DFT results

r2SCAN predicts that SiC (F-43m) (in shear on (111) along [11-2], other stresses relaxed) (remark: not checked against measurements; another distortion may set in much earlier) has an engineering shear strain at the peak stress of 45.5 %. rev-vdW-DF2 gives the sublimation Zn2(C7H14NS2)4(s) → Zn2(C7H14NS2)4(g) (C7H14NS2 has SMILES CCCCCCNC(=S)[S-]) (1 formula unit per primitive cell of the P-1 molecular crystal) (remark: this method missed its lab check on differences between like compounds; this functional's sublimation energies depend on the pseudopotentials) a static sublimation energy (no vibrations) of 366.6 kJ/mol, a sublimation enthalpy at 298 K (estimated as the static energy minus 2RT) of 361.6 kJ/mol, an energy to separate the crystal into unrelaxed molecules of 378.7 kJ/mol and an energy change of a free molecule on relaxing from its shape in the crystal of -12.1 kJ/mol. HSE06 gives polar orthorhombic ZrO₂ (space group 29) with cation-site La at 12.5% and compensating O vacancies on 3.12% of the O sublattice (zero external stress, random alloy modelled by one Zr₂₈La₄O₆₂ SQS) (remark: not checked against measurements; the polar phase is strongly distorted) a mean optical permittivity of 4.57. r2SCAN on r2SCAN+rVV10 geometries predicts that a surface Ta atom (bonded to 5 N, and to N of the adsorbate; 0.4 Å below the adsorbate-free surface's top heavy atom; one of 2 alike) beside intact adsorbed HfCp(NMe2)3 on bare, distorted (100) surface of cubic TaN (adsorbed at an areal density of 0.65/nm²) (remark: the thin slab distorts; the surface is metastable, as it has a lower form; a bond of the surface opens) has a Bader charge of Ta (ground state) of 1.69 e, a Bader charge of Ta (with the core hole, counting its charge) of 1.17 e and a range of the initial-state Ta 4f7/2 shifts over the like atoms (highest less lowest) of 0.11 eV. PBE0-D3(BJ)//ωB97X-D3(BJ) predicts that the gas-phase dissociative ionization e⁻ + Si(NH2)(NMe2) → Si(NMe2) + NH2⁺ + 2 e⁻ (remark: not checked against measurements) has a thermochemical threshold energy at 0 K of 15.16 eV. rev-vdW-DF2//r2SCAN+rVV10 gives the reaction O-[C6H15Si]* + Hf(NMe2)4 → O-Hf(NMe2)3* + [C6H15Si]NMe2 (Hf(NMe2)4 = tetrakis(dimethylamido)hafnium) at a full inhibitor layer of butyl(dimethylamino)dimethylsilane (bound by SiMe2(nBu)(NMe2) + H* → SiC6H15* + C2H7N; 2.1 per nm²), less one molecule per cell, on amorphous SiO₂ surface with an OH density of 4.1 nm⁻² (1.45 nm² periodic slab model) (remark: not checked against measurements; an unconfirmed saddle; one patch of a glass that a learned potential made; the slab has a lower form) a transition-state energy (relative to the separated reactants) of 1.07 eV and an activation barrier (from the adsorbed state) of 2.09 eV. HSE06 on r2SCAN geometries gives an In atom (neighbours O at 2.07, 2.13, 2.26 and 2.29 Å; nearest metal Zn at 2.93 Å; 1.61 Å from the defect) with the most spin in its sphere at an O vacancy (charge +1; the missing O was bonded to 3 In and 1 Ga; nearest metals In at 1.6 Å, Ga at 2.0 Å, In at 2.5 Å, In at 2.7 Å and Zn at 3.3 Å) in a-In–Ga–Zn–O with cation ratio In:Ga:Zn = 3:2:1 (remark: a learned potential made the glass; it may ionize in a larger cell; this form is never the stable one in HSE06) a net s spin on the atom (in its PAW sphere) of 0.114 electrons, a net p spin on the atom (in its PAW sphere) of 0.025 electrons and a net d spin on the atom (in its PAW sphere) of 0.001 electrons. transition-state theory on RPBE//r2SCAN+rVV10 gives the etch step *NbOCl2 + *Cl → NbOCl3(g) (the Nb is an adatom, and takes Cl from the terrace) on Nb(110) with its terrace covered by 4.9 Cl per nm² (in-plane supercell area: 1.23 nm2) (remark: not checked against measurements; the initial surface has a lower form; the products lie above the transition state) a log10 of the rate constant of crossing the barrier in s⁻¹ (25 °C) of 9.9, a log10 of the rate constant of crossing the barrier in s⁻¹ (250 °C) of 11.0 and a log10 of the rate constant of crossing the barrier in s⁻¹ (600 °C) of 11.6. ωB97X-D3(BJ) predicts that gaseous BH2Br (name: bromoborane) has a Hirshfeld charge on the B atom of 0.15 e, a Hirshfeld charge on each H atom of -0.05 e and a Hirshfeld charge on the Br atom of -0.05 e. r2SCAN on HSE06 geometries predicts that Sb on Al's site in alpha-Al2O3 (R-3c) (charge -3, spin 1/2, about C1 symmetry, nucleus: O with 3 Al at 1.78 to 1.86 Å and 1 Sb at 2.34 Å, 2.34 Å from the atom with the most spin) (remark: this charge is never the stable one) has a quadrupole coupling eQVzz/h of ¹⁷O of 3.53 MHz and a net spin on the atom (in its Voronoi cell) of 0.110 electrons. r2SCAN-D4/SMD//B3LYP-D4 predicts that the oxidation of the germanium model compound Ge(GeH₃)(OH)₂–GeH₃ at its Ge–Ge bond with AcOOH in water (microsolvated by 3 additional H2O, c(etchant) = 1 mol/L, oxidation in multiple steps) (remark: this method missed its lab check; ωB97M-V's barriers for Ge and SiGe are far above those from measured etch rates) has a Gibbs energy barrier at 25 °C (largest rise from the reactants or any minimum reached first) of 62.0 kJ/mol and a log10 of the Eyring rate per bond in s⁻¹ (25 °C, 1 mol/L of etchant) of 1.9. r2SCAN+rVV10 gives the reaction Si-CH3 + H2O → Si-OH + CH4 of one molecule with one Si-CH3 bond in hydrogenated amorphous silicon carbonitride (SiCN:H) with 39% H (modelled as Si36N22C28H54) (at one 1.87 Å bond picked for a low transition state, with the attacked Si bonded to 2 N and 2 C, and the leaving C to 3 H and 1 Si at angles of 109°, 110° and 114° to the bond, in the product) (remark: the glass is a bond-switching model) a Bader charge of the attacked Si of 3.02 e and a Bader charge of the molecule's O of -1.43 e.